DFT results

With Boltzmann equation in the hybrid HSE06+D3, we obtain for NiHfBr6 in R3, rhombohedral (temperature: 300) (remark: without scattering by spins) a mean lattice thermal conductivity at 300 K by the Boltzmann equation in HSE06 of 1.48 W/(m K), a lattice thermal conductivity in HSE06 at 300 K in the worst direction of 0.60 W/(m K) and a ratio of the lattice thermal conductivity in HSE06 at 300 K in the best direction to that in the worst of 3.16.

Calculations on LuMoO4 in P-1 (temperature: 300, grain: 20) with Boltzmann equation in the hybrid HSE06 yield a mean lattice thermal conductivity at 300 K by the Boltzmann equation in HSE06 of 7.23 W/(m K), a lattice thermal conductivity in its worst direction at 300 K by the Boltzmann equation in HSE06 of 5.36 W/(m K), a ratio of the best direction's lattice thermal conductivity to the worst's at 300 K by the Boltzmann equation in HSE06 of 1.64, a mean width of the phonons, as a share of their frequency, at 300 K by the Boltzmann equation in HSE06 of 1.65 %, a share of the lattice thermal conductivity that is tunnelling between modes at 300 K by the Boltzmann equation in HSE06 of 3.60 % and a mean lattice thermal conductivity in HSE06 at 300 K in grains of 20 nm of 2.98 W/(m K).

Calculations on cubic RbNiF3 in Pm-3m (temperature: 300, grain: 20) with Boltzmann equation in the hybrid HSE06 (remark: without scattering by spins) yield a mean lattice thermal conductivity at 300 K by the Boltzmann equation in HSE06 of 4.34 W/(m K), a lattice thermal conductivity in its worst direction at 300 K by the Boltzmann equation in HSE06 of 4.34 W/(m K), a ratio of the best direction's lattice thermal conductivity to the worst's at 300 K by the Boltzmann equation in HSE06 of 1.00 and a mean lattice thermal conductivity in HSE06 at 300 K in grains of 20 nm of 2.52 W/(m K).

With Boltzmann equation in the hybrid HSE06, we obtain for AgCrO4 in P-1, triclinic (temperature: 300) (remark: without scattering by spins) a mean lattice thermal conductivity at 300 K by the Boltzmann equation in HSE06 of 1.23 W/(m K), a lattice thermal conductivity in its worst direction at 300 K by the Boltzmann equation in HSE06 of 0.39 W/(m K) and a ratio of the best direction's lattice thermal conductivity to the worst's at 300 K by the Boltzmann equation in HSE06 of 4.69.

Calculations on Mg3Ga2S6 in R3, rhombohedral (temperature: 300) with Boltzmann equation in the hybrid HSE06 yield a mean lattice thermal conductivity at 300 K by the Boltzmann equation in HSE06 of 6.30 W/(m K), a lattice thermal conductivity in its worst direction at 300 K by the Boltzmann equation in HSE06 of 6.20 W/(m K), a ratio of the best direction's lattice thermal conductivity to the worst's at 300 K by the Boltzmann equation in HSE06 of 1.02, a mean width of the phonons, as a share of their frequency, at 300 K by the Boltzmann equation in HSE06 of 1.39 % and a share of the lattice thermal conductivity that is tunnelling between modes at 300 K by the Boltzmann equation in HSE06 of 2.38 %.

Calculations on Ag2ZnSnS4 in I-42m, tetragonal (temperature: 300) with Boltzmann equation in the hybrid HSE06 yield a mean lattice thermal conductivity at 300 K by the Boltzmann equation in HSE06 of 2.10 W/(m K), a lattice thermal conductivity in its worst direction at 300 K by the Boltzmann equation in HSE06 of 1.69 W/(m K), a ratio of the best direction's lattice thermal conductivity to the worst's at 300 K by the Boltzmann equation in HSE06 of 1.36, a mean width of the phonons, as a share of their frequency, at 300 K by the Boltzmann equation in HSE06 of 3.27 % and a share of the lattice thermal conductivity that is tunnelling between modes at 300 K by the Boltzmann equation in HSE06 of 5.82 %.

With Boltzmann equation in the hybrid HSE06, we obtain for ordered Sr0.25Ca0.75O in Cmmm, orthorhombic (temperature: 300, grain: 20) a mean lattice thermal conductivity at 300 K by the Boltzmann equation in HSE06 of 9.15 W/(m K), a lattice thermal conductivity in its worst direction at 300 K by the Boltzmann equation in HSE06 of 8.21 W/(m K), a ratio of the best direction's lattice thermal conductivity to the worst's at 300 K by the Boltzmann equation in HSE06 of 1.23, a mean width of the phonons, as a share of their frequency, at 300 K by the Boltzmann equation in HSE06 of 2.38 %, a share of the lattice thermal conductivity that is tunnelling between modes at 300 K by the Boltzmann equation in HSE06 of 3.85 % and a mean lattice thermal conductivity in HSE06 at 300 K in grains of 20 nm of 3.62 W/(m K).

With Boltzmann equation in the hybrid HSE06, we obtain for Cu2ZnSiTe2S2 in C2, monoclinic (temperature: 300) a mean lattice thermal conductivity at 300 K by the Boltzmann equation in HSE06 of 4.82 W/(m K), a lattice thermal conductivity in its worst direction at 300 K by the Boltzmann equation in HSE06 of 4.61 W/(m K), a ratio of the best direction's lattice thermal conductivity to the worst's at 300 K by the Boltzmann equation in HSE06 of 1.09, a mean width of the phonons, as a share of their frequency, at 300 K by the Boltzmann equation in HSE06 of 2.59 % and a share of the lattice thermal conductivity that is tunnelling between modes at 300 K by the Boltzmann equation in HSE06 of 1.70 %.

Calculations on KBaPO4 in Pnma, orthorhombic (temperature: 300) with Boltzmann equation in the hybrid HSE06 yield a mean lattice thermal conductivity at 300 K by the Boltzmann equation in HSE06 of 0.84 W/(m K), a lattice thermal conductivity in its worst direction at 300 K by the Boltzmann equation in HSE06 of 0.76 W/(m K), a ratio of the best direction's lattice thermal conductivity to the worst's at 300 K by the Boltzmann equation in HSE06 of 1.18, a mean width of the phonons, as a share of their frequency, at 300 K by the Boltzmann equation in HSE06 of 5.70 % and a share of the lattice thermal conductivity that is tunnelling between modes at 300 K by the Boltzmann equation in HSE06 of 37.00 %.

Calculations on Al2Sn4O11 in P-1 (temperature: 300) with Boltzmann equation in the hybrid HSE06 yield a mean lattice thermal conductivity at 300 K by the Boltzmann equation in HSE06 of 15.16 W/(m K), a lattice thermal conductivity in its worst direction at 300 K by the Boltzmann equation in HSE06 of 11.62 W/(m K), a ratio of the best direction's lattice thermal conductivity to the worst's at 300 K by the Boltzmann equation in HSE06 of 1.48, a mean width of the phonons, as a share of their frequency, at 300 K by the Boltzmann equation in HSE06 of 0.90 % and a share of the lattice thermal conductivity that is tunnelling between modes at 300 K by the Boltzmann equation in HSE06 of 2.00 %.

Calculations on Hg2CdS3 in Cc (temperature: 300) with Boltzmann equation in the hybrid HSE06 yield a mean lattice thermal conductivity at 300 K by the Boltzmann equation in HSE06 of 1.18 W/(m K), a lattice thermal conductivity in its worst direction at 300 K by the Boltzmann equation in HSE06 of 1.08 W/(m K), a ratio of the best direction's lattice thermal conductivity to the worst's at 300 K by the Boltzmann equation in HSE06 of 1.16 and a mean width of the phonons, as a share of their frequency, at 300 K by the Boltzmann equation in HSE06 of 4.19 %.

With Boltzmann equation in the hybrid HSE06, we obtain for InTa3O9 in P2_1/m, monoclinic (temperature: 300) a mean lattice thermal conductivity at 300 K by the Boltzmann equation in HSE06 of 2.54 W/(m K), a lattice thermal conductivity in its worst direction at 300 K by the Boltzmann equation in HSE06 of 1.63 W/(m K), a ratio of the best direction's lattice thermal conductivity to the worst's at 300 K by the Boltzmann equation in HSE06 of 2.17, a mean width of the phonons, as a share of their frequency, at 300 K by the Boltzmann equation in HSE06 of 4.29 % and a share of the lattice thermal conductivity that is tunnelling between modes at 300 K by the Boltzmann equation in HSE06 of 29.15 %.

With Boltzmann equation in the hybrid HSE06, we obtain for KLiZn3O4 in Cm, monoclinic (temperature: 300) a mean lattice thermal conductivity at 300 K by the Boltzmann equation in HSE06 of 3.86 W/(m K), a lattice thermal conductivity in its worst direction at 300 K by the Boltzmann equation in HSE06 of 2.71 W/(m K), a ratio of the best direction's lattice thermal conductivity to the worst's at 300 K by the Boltzmann equation in HSE06 of 1.91, a mean width of the phonons, as a share of their frequency, at 300 K by the Boltzmann equation in HSE06 of 3.10 % and a share of the lattice thermal conductivity that is tunnelling between modes at 300 K by the Boltzmann equation in HSE06 of 7.72 %.

Calculations on BaCu2SnS4 in P3_121, trigonal (temperature: 300) with Boltzmann equation in the hybrid HSE06 yield a mean lattice thermal conductivity at 300 K by the Boltzmann equation in HSE06 of 1.53 W/(m K), a lattice thermal conductivity in its worst direction at 300 K by the Boltzmann equation in HSE06 of 1.47 W/(m K), a ratio of the best direction's lattice thermal conductivity to the worst's at 300 K by the Boltzmann equation in HSE06 of 1.06, a mean width of the phonons, as a share of their frequency, at 300 K by the Boltzmann equation in HSE06 of 4.70 % and a share of the lattice thermal conductivity that is tunnelling between modes at 300 K by the Boltzmann equation in HSE06 of 12.59 %.

With Boltzmann equation in the hybrid HSE06, we obtain for stannite CuZn2GaSe4 (temperature: 300) a mean lattice thermal conductivity at 300 K by the Boltzmann equation in HSE06 of 8.50 W/(m K), a lattice thermal conductivity in its worst direction at 300 K by the Boltzmann equation in HSE06 of 8.12 W/(m K), a ratio of the best direction's lattice thermal conductivity to the worst's at 300 K by the Boltzmann equation in HSE06 of 1.14, a mean width of the phonons, as a share of their frequency, at 300 K by the Boltzmann equation in HSE06 of 1.43 % and a share of the lattice thermal conductivity that is tunnelling between modes at 300 K by the Boltzmann equation in HSE06 of 1.93 %.

With Boltzmann equation in the hybrid HSE06, we obtain for tavorite LiMn(PO4)(OH) (temperature: 300) (remark: without scattering by spins) a mean lattice thermal conductivity at 300 K by the Boltzmann equation in HSE06 of 5.22 W/(m K), a lattice thermal conductivity in its worst direction at 300 K by the Boltzmann equation in HSE06 of 4.29 W/(m K) and a ratio of the best direction's lattice thermal conductivity to the worst's at 300 K by the Boltzmann equation in HSE06 of 1.49.